Calculated properties

HgAlBSnO₆ (R3) / LDA (remark: doubtful: it includes the strain energy of another functional's geometry) / energy of mixing from HgB2SnO6 and HgAl2SnO6 in the R-3 structure: 156.1 meV/atom